Simulation summary

| formula | method | remark | Em(Ti_i) along [1-30], interstitial or interstitialcy [eV] |
|---|---|---|---|
| grain boundary diffusion of Ti along the Σ5 (310)[001] symmetric tilt grain boundary in fcc Ir | PBEsol | the same calculation in r2SCAN missed its lab check; may depend on the cell's width | 0.99 |